Simulation summary

Calculations on CdOsBr6 (R-3) with LAK yield a density of states within about 0.2 eV of the Fermi energy of 0.940 states/eV per atom.
Calculations on Pu (Fddd) (+2.4% equibiaxial strain in (010)) with DFT (PBEsol) yield a density of states within about 0.2 eV of the Fermi energy of 2.068 states/eV per atom, a mean carrier speed at the Fermi energy of 2.472 10⁵ m/s, a strain-induced change in total energy of 24.62 meV atom⁻¹ and an avg. in-plane stress (+ = tension) of 9.512 GPa.
With rSCAN, we obtain for 2H-NbS2 ([1-100] axis strained by +1.5%, remaining dimensions unchanged) a density of states within about 0.2 eV of the Fermi energy of 0.917 states/eV per atom.
With DFT-LDA, we obtain for TlRhSe2 (R-3m) (cell parameters taken from KRhSe2) a density of states within about 0.2 eV of the Fermi energy of 0.462 states/eV per atom and a mean carrier speed at the Fermi energy of 3.715 10⁵ m/s.
With r2SCAN+rVV10, we obtain for TiAgPtAl (I-4m2) (on the lattice of TiCoPtAl) a density of states within about 0.2 eV of the Fermi energy of 0.337 states/eV per atom and a mean carrier speed at the Fermi energy of 2.556 10⁵ m/s.
Calculations on Ti2S3 (R-3) (+3% [11-20] uniaxial strain) with BEEF-vdW yield a density of states within about 0.2 eV of the Fermi energy of 0.687 states/eV per atom.
Calculations on BaRu2Ge2 (Fddd) (+3% (010) biaxial strain, out-of-plane dimension fixed) with r2SCAN meta-GGA yield a density of states within about 0.2 eV of the Fermi energy of 0.275 states/eV per atom, a strain-induced change in total energy of 26.23 meV atom⁻¹ and an avg. in-plane stress (+ = tension) of 6.182 GPa.
Calculations on YAlCu2O2Se2 (P4mm) (cell parameters taken from YScCu2O2Se2) with SCAN+rVV10 yield a density of states within about 0.2 eV of the Fermi energy of 0.050 states/eV per atom.
Calculations on Nb3Ir (Pm-3n) with SOGGA yield a density of states within about 0.2 eV of the Fermi energy of 0.659 states/eV per atom, a Hill-averaged shear modulus GH of 113.8 GPa, a VRH Young's modulus of 295.7 GPa, a stiffness matrix element C11 of 467.0 GPa, a stiffness matrix element C12 of 135.8 GPa and a stiffness matrix element C44 of 88.11 GPa.
Calculations on YNbGe (I4/mmm) with r2SCAN meta-GGA yield a density of states within about 0.2 eV of the Fermi energy of 1.008 states/eV per atom.
With r2SCAN meta-GGA, we obtain for HgIrLi2 (I4/mmm) a density of states within about 0.2 eV of the Fermi energy of 0.362 states/eV per atom.
Calculations on LaIrPdSb2 (P4/nmm) (cell parameters taken from LaCoPdSb2) with TASK yield a density of states within about 0.2 eV of the Fermi energy of 0.337 states/eV per atom.
Calculations on HoFe3Cu2 (P6/mmm) with HSE06 hybrid DFT yield a density of states within about 0.2 eV of the Fermi energy of 0.392 states/eV per atom, a degree of spin polarisation around EF of -19.92 % and a largest atomic spin magnetic moment of 3.874 μ_B.
Calculations on Ti2W2AgCu5 (P4mm) with r2SCAN+rVV10 yield a density of states within about 0.2 eV of the Fermi energy of 0.425 states/eV per atom, a degree of spin polarisation around EF of 9.03 % and a largest atomic spin magnetic moment of 0.316 μ_B.
Calculations on Ti3NbC2N2 (R3m) (-3% [11-20] uniaxial strain) with r2SCAN meta-GGA yield a density of states within about 0.2 eV of the Fermi energy of 0.358 states/eV per atom, a strain-induced change in total energy of 13.81 meV atom⁻¹ and a uniaxial stress (tension positive) of -14.78 GPa.
Calculations on RuZr2N (Immm) with AM05 yield a density of states within about 0.2 eV of the Fermi energy of 0.968 states/eV per atom and a mean carrier speed at the Fermi energy of 2.513 10⁵ m/s.
With SCAN+rVV10, we obtain for A15 Mo3Ir a density of states within about 0.2 eV of the Fermi energy of 1.079 states/eV per atom.
Calculations on A15 V3Co with r2SCAN+rVV10 yield a density of states within about 0.2 eV of the Fermi energy of 0.636 states/eV per atom.
Calculations on Sc4RhCo2Hg (R-3m) (+2.4% (0001) biaxial strain, out-of-plane dimension fixed) with r2SCAN meta-GGA yield a density of states within about 0.2 eV of the Fermi energy of 0.643 states/eV per atom, a degree of spin polarisation around EF of -5.30 % and a largest atomic spin magnetic moment of 1.697 μ_B.
With DFT (PBEsol), we obtain for Rb2CuVCl6 (P-3m1) a density of states within about 0.2 eV of the Fermi energy of 0.636 states/eV per atom, a degree of spin polarisation around EF of 99.36 % and a largest atomic spin magnetic moment of 1.867 μ_B.
Calculations on Ta2RuC (P63/mmc) (at 15 GPa) with r2SCAN meta-GGA yield a density of states within about 0.2 eV of the Fermi energy of 0.518 states/eV per atom.
Calculations on ThFe2Si2 (I4/mmm) (-2.4% [100] uniaxial strain) with optB86b-vdW yield a density of states within about 0.2 eV of the Fermi energy of 0.635 states/eV per atom.
Calculations on ScAgSi (P-62m) with SCAN yield a density of states within about 0.2 eV of the Fermi energy of 0.183 states/eV per atom.
Calculations on Pd5Cu4 (I4/mmm) (+1% equibiaxial strain in (100)) with DFT (PBEsol) yield a density of states within about 0.2 eV of the Fermi energy of 0.802 states/eV per atom, a strain-induced change in total energy of 2.272 meV atom⁻¹ and an avg. in-plane stress (+ = tension) of 2.751 GPa.